Computed values

At the optB88-vdW//rev-vdW-DF2 level, the reaction Cu(C2H5)* → Cu(C2H4)* + H* on Al/Cu-terminated θ-CuAl2(101) (remark: the same calculation in rev-vdW-DF2 missed its lab check) shows an Ea from the adsorbed reactant of 1.09 eV.